Calculated properties

Compound  System  Theory  Remark  Result
Ga2O3 in the amorphous state  O atom (neighbours Ga at 1.84 Å (which has 4 O), Ga at 1.91 Å (4 O), Ga at 2.01 Å (3 O); 2.95 Å from the defect) at an O vacancy (charge 0; the missing O was bonded to 3 Ga; nearest metals Ga at 1.4 Å, Ga at 1.5 Å, Ga at 2.3 Å, Ga at 3.3 Å and Ga at 3.3 Å)  r2SCAN with a full core hole  such values missed their lab check; a learned potential made the glass  O K-edge absorption onset shift relative to the same atom without the defect 0.69 eV; O K-edge XANES centroid shift (same atom, with defect minus without) 0.19 eV
Ta2O5 in the amorphous state  reaction Ta-O + CH3OH → Ta-OCH3 + H-O of one molecule with one Ta-O bond, lowest found in a search over such bonds  r2SCAN+rVV10  barely checked against measurements; a learned potential made the glass; probably about 0.2 eV too low, to judge by coupled cluster on molecules; the search is unsure in glasses with a metal; the attacked bond doesn't fully break  relative TS energy ΔE_TS (w.r.t. the gas-phase reactant and guest-free glass) 0.03 eV
hydroxylated wurtzite ZnO(0001) with 5.6 bridging OH/nm²  reaction O-H* + SnBr4 → O-SnBr3* + HBr (first ligand exchange), 1.08 nm² cell  ωB97M-V//r2SCAN+rVV10  r2SCAN+rVV10 missed its lab check on barriers; a higher saddle may lie on the way; the polar slab has an unscreened field; the saddle covers only a later part of the step; the saddle covers only part of the step; the saddle may be that of another motion  reverse barrier from the adsorbed products -0.01 eV
β-silicon nitride  complex of C on the Si site and a N vacancy, on the N site with 3 Si neighbours at a mean 1.74 Å, net spin 1 μB at charge -2 and 0 μB at charge -3, in a metastable form at charge -3  DD-r2SCAN  the same atoms are lower as another defect  charge-state transition level (3-/2-) referenced to the VBM 6.39 eV; charge-state transition level (3-/2-) under the CBM 0.56 eV
SiH3 adsorbed on Si-terminated tetragonal MoSi2(112) precovered with 3.6 (Cp) per nm²  1.65 nm² cell  rev-vdW-DF2  this method missed its lab check on clean surfaces; the layer rearranges into a higher form than its reference, and a lower one may exist; the search may have missed a lower arrangement of the layer  ΔE_f [SiH4(g)/H2(g) reference] -0.23 eV
unmodified aluminum (111)  ordered monolayer of the amine C12H27N (R-NH2 → RNH2*, R = dodecyl), 3.63 molecules per nm², 1 per cell  r2SCAN+rVV10 on rev-vdW-DF2 geometries  this kind of calculation missed its lab check; such changes were mostly too negative; a thicker slab binds a little more weakly  work function shift relative to the uncoated surface -2.52 eV
low quartz (silicon dioxide)  Hg on the Si site, charge -1, spin 1/2, about C2 symmetry  DD-PBE0 on HSE06 geometries  -  N↑ − N↓ summed over all Hg atoms 0.24 electrons; N↑ − N↓ summed over all O atoms 0.76 electrons; N↑ − N↓ summed over all Si atoms 0.00 electrons
outward diffusion of O at the Sc-terminated ScSi(010) surface  axes c < a < b, the most weakly bound atom of an adsorbed layer of 5.2 O atoms/nm² (3 per cell), with the others left on the surface, from its most stable site 2.15 to 4.3 Å deep to that up to 2.15 Å deep  r2SCAN+rVV10 on rescaled rev-vdW-DF2 geometries  not checked against measurements; metastable, as a structure with a displaced host atom lies lower; the saddle leads to a state with a displaced host atom  overall activation energy (no ZPE) 0.83 eV
freestanding (110)-oriented rutile TiO2 (P42/mnm) film 6 cation layers thick  2×1 cell, bare, doped with 1 Ce for Ti per 38 Å² cell, dopants in the second cation layer  r2SCAN+rVV10  not checked against measurements  average change in bond vectors upon doping, cation layer 1 counted from the surface near the dopants 0.06 angstrom; average change in bond vectors upon doping, cation layer 2 counted from the surface near the dopants 0.17 angstrom; average change in bond vectors upon doping, cation layer 3 counted from the surface near the dopants 0.03 angstrom; average change in bond vectors upon doping, cation layer 4 counted from the surface near the dopants 0.02 angstrom; average change in bond vectors upon doping, cation layer 5 counted from the surface near the dopants 0.01 angstrom; average change in bond vectors upon doping, cation layer 6 counted from the surface near the dopants 0.01 angstrom
gaseous Hf(SiMe3)(OMe)3  name: trimethoxo(trimethylsilyl)hafnium  binary-encounter-Bethe (BEB) theory on G0W0 levels//ωB97X-D3(BJ)  not checked against measurements  Maxwell-averaged electron ionisation rate coefficient ⟨σv⟩ at T_e = 2 eV 1.3e-15 m³/s; Maxwell-averaged electron ionisation rate coefficient ⟨σv⟩ at T_e = 3 eV 8.6e-15 m³/s; Maxwell-averaged electron ionisation rate coefficient ⟨σv⟩ at T_e = 5 eV 5e-14 m³/s; Maxwell-averaged electron ionisation rate coefficient ⟨σv⟩ at T_e = 10 eV 2.5e-13 m³/s
4H-silicon carbide  Au in an interstitial position, 4H polytype, charge 0, spin 1/2, about C1 symmetry  HSE06 hybrid DFT  this charge is never the stable one  N↑ − N↓ summed over all Au atoms 0.01 electrons; N↑ − N↓ summed over all C atoms 0.39 electrons; N↑ − N↓ summed over all Si atoms 0.61 electrons
a free-standing (001) film of 6 cation layers cut from monoclinic (P21/c) ZrO2  2×1 cell, bare, doped with 1 Nb for Zr and 1 N for O per 54 Å² cell, dopants in the outermost cation layer  LDA on r2SCAN+rVV10 geometries  the same calculation in r2SCAN+rVV10 missed its lab check  E_seg (vs. film center, < 0 favorable) -0.695 eV per Nb